Simulation summary

tetragonal Sr$_2$PdAu$_3$Sb$_4$ [P$\bar{4}$m2]
functional: r2SCAN+rVV10
real part of the dielectric function at 633 nm: 4.1
absorptive part ε$_2$ of the complex permittivity for 633 nm light: 13